Computed values

Li3La3Si4 in Amm2 / PBE (remark: doubtful: the cell and its end members may not have kept one structure) / formation energy referenced to the P4/mbm phases of La3Si2 and Li3Si2: 163.6 meV atom⁻¹
Li5LaSi4 in P4/m / MACE-MPA-0 (machine-learned potential) (remark: doubtful: the cell and its end members may not have kept one structure) / formation energy referenced to the P4/mbm phases of La3Si2 and Li3Si2: 110.4 meV atom⁻¹